LuYSnC [#186] by a learned potential, Reuss's bound at 300 K, on a structure that the potential relaxed and DFT didn't → Reuss bulk modulus at 300 K from a machine-learning interatomic potential 87.6 GPa
LiVPO4 [#91] by a learned potential, Reuss's bound at 300 K, on a structure that the potential relaxed and DFT didn't → Reuss bulk modulus at 300 K from a machine-learning interatomic potential 135.8 GPa
CaNbN2 [#166] by PET-OMAD, Reuss's bound at 300 K (on a structure that the potential relaxed and DFT didn't) → Reuss bulk modulus at 300 K from a machine-learning interatomic potential 185 GPa